Simulation summary

At the PBE+D3(BJ) level, a sheet of CuSnO2 (P4mm) (number of layers: 2) (remark: doubtful) shows a density of states N(E) averaged over approximately EF ± 0.2 eV of 0.309 states/eV per atom.
At the RPBE level, Cu4Zn(110) (I4/m) (film thickness 12.3 Å) shows a density of states N(E) averaged over approximately EF ± 0.2 eV of 0.316 states/eV per atom.
At the LDA level, VSiC2(11-20) (P3m1) (film thickness 6.2 Å) shows a density of states N(E) averaged over approximately EF ± 0.2 eV of 0.469 states/eV per atom.
At the GGA-PBEsol level, hcp Ru(0001) (P63/mmc) (film thickness 8.6 Å) shows a density of states N(E) averaged over approximately EF ± 0.2 eV of 1.243 states/eV per atom.
According to r²SCAN, PdAuSn6Bi2 (P2) (remark: doubtful) has a density of states N(E) averaged over approximately EF ± 0.2 eV of 0.353 states/eV per atom.
According to GGA-PBE, the (0001) surface of Ru3Ga (P63/mmc) (10.8 Å film) has a density of states N(E) averaged over approximately EF ± 0.2 eV of 1.318 states/eV per atom.
According to LDA, Cu2Sb-type MnAlGe(100) (P4/nmm) (film thickness 9.6 Å) has a density of states N(E) averaged over approximately EF ± 0.2 eV of 0.631 states/eV per atom, a degree of spin polarisation around EF of -17.84 % and a largest local magnetic moment (spin contribution) of 2.275 μB.
At the BLYP level, AuCu4Al5 (Cm) shows a density of states N(E) averaged over approximately EF ± 0.2 eV of 0.222 states/eV per atom.
According to LDA, NiAs-type VP(10-10) (film thickness 10.9 Å) has a density of states N(E) averaged over approximately EF ± 0.2 eV of 0.938 states/eV per atom and a largest local magnetic moment (spin contribution) of 0.000 μB.
At the LDA (VWN) level, beta-Sn shows a density of states N(E) averaged over approximately EF ± 0.2 eV of 0.485 states/eV per atom and an average electron speed at the Fermi level of 12.49 10⁵ m/s.
At the LDA level, MgSnN2(11-20) (P-6m2) (film thickness 7.5 Å) (remark: doubtful) shows a density of states N(E) averaged over approximately EF ± 0.2 eV of 0.063 states/eV per atom.
At the LDA level, the (100) surface of MnP-type WP (Pnma) (11.4 Å film) shows a density of states N(E) averaged over approximately EF ± 0.2 eV of 0.467 states/eV per atom.